Within DFT-LDA, Mg-doped wurtzite ZnO with Mg on 16.7% of cation sites ((0001) film, -2% biaxial strain, one Zn₄₀Mg₈O₄₈ SQS) (remark: not checked against measurements) is found to have an electromechanical coupling kt² of 5.7 %. wurtzite ZnO with Mg on 25% of the cation sites (stress-free, one quasi-random Zn36Mg12O48 cell) was studied in r²SCAN (remark: not checked against measurements), where its electromechanical coupling kt² equals 10.5 %. Within HSE, wurtzite-type Al₀.₇₅Sc₀.₂₅N with calcium substituted on 8.33% and zirconium on 8.33% of the cation sites (fully relaxed Al₂₈Sc₁₂Zr₄Ca₄N₄₈ supercell, one special quasi-random structure) (remark: the same calculation in r2SCAN+rVV10 missed its lab check) is found to have an electromechanical coupling kt² of 22.6 %. Within r2SCAN+rVV10, wurtzite AlN with Y on 16.7% of the cation sites, with the dopants confined to every second basal plane (stress-free, Al40Y8N48 cell) (remark: this method missed its lab check) is found to have an electromechanical coupling kt² of 8.3 %. wz-AlN with In on 16.7% of all cation sites, added plane by plane to adjacent (0001) layers (no external stress, supercell composition Al₄₀In₈N₄₈) was studied in HSE (remark: the same calculation in r2SCAN+rVV10 missed its lab check), where its electromechanical coupling kt² equals 5.3 %. Within DFT-LDA, wurtzite-type GaN with beryllium substituted on 8.33% and germanium on 8.33% of the cation sites (fully relaxed Ga₄₀Be₄Ge₄N₄₈ supercell, one special quasi-random structure) (remark: not checked against measurements) is found to have an electromechanical coupling kt² of 1.3 %. Within r2SCAN+rVV10, Sc-doped wurtzite GaN with Sc on 58.3% of cation sites (fully relaxed Sc₂₈Ga₂₀N₄₈ supercell, one special quasi-random structure) (remark: not checked against measurements) is found to have an electromechanical coupling kt² of 43.8 %. wurtzite Al0.75Sc0.25N with C on 4.17% of the anion sites and O on 4.17% of the anion sites (stress-free, one quasi-random Al36Sc12C2N44O2 cell) was studied in r²SCAN (remark: the same calculation in r2SCAN+rVV10 missed its lab check), where its electromechanical coupling kt² equals 16.4 %. Sc-doped wurtzite GaN with Sc on 33.3% of cation sites ((0001) film, +1% biaxial strain, one Ga₃₂Sc₁₆N₄₈ SQS) was studied in DFT-LDA (remark: not checked against measurements), where its electromechanical coupling kt² equals 15.8 %. Within GGA-PBEsol, wurtzite GaN with Be on 12.5% of the cation sites and compensating vacancies on 4.17% of the N sites (stress-free, one quasi-random Ga42Be6N46 cell) (remark: not checked against measurements) is found to have an electromechanical coupling kt² of 1.5 %. Within HSE, wurtzite ZnO with Ga on 8.33% of the cation sites and compensating vacancies on 4.17% of the cation sites (stress-free, one quasi-random Zn42Ga4O48 cell) (remark: not checked against measurements) is found to have an electromechanical coupling kt² of 7.7 %. Sc-doped wurtzite AlN with Sc on 41.7% of cation sites ((0001) film, 0% biaxial strain, one Al₂₈Sc₂₀N₄₈ SQS) was studied in r2SCAN+rVV10 (remark: this method missed its lab check; functionals disagree widely), where its electromechanical coupling kt² equals 28.4 %. Within GGA-PBEsol, La-doped wurtzite AlN with La on 8.33% of cation sites ((0001) film, -1% biaxial strain, one Al₄₄La₄N₄₈ SQS) (remark: the same calculation in r2SCAN+rVV10 missed its lab check) is found to have an electromechanical coupling kt² of 5.5 %. Within DFT-LDA, wurtzite Al0.67Sc0.33N with Y on 16.7% of the cation sites (stress-free, one quasi-random Al24Sc16Y8N48 cell) (remark: the same calculation in r2SCAN+rVV10 missed its lab check) is found to have an electromechanical coupling kt² of 33.1 %. wurtzite-type AlN with gallium substituted on 4.17% and lutetium on 4.17% of the cation sites (fully relaxed Al₄₄Ga₂Lu₂N₄₈ supercell, one special quasi-random structure) was studied in r2SCAN+rVV10 (remark: this method missed its lab check), where its electromechanical coupling kt² equals 7.2 %. Within r²SCAN, wurtzite Al0.67Sc0.33N with La on 16.7% of the cation sites ((0001) film at -1% biaxial strain, one quasi-random Al24Sc16La8N48 cell) (remark: the same calculation in r2SCAN+rVV10 missed its lab check) is found to have an electromechanical coupling kt² of 9.6 %.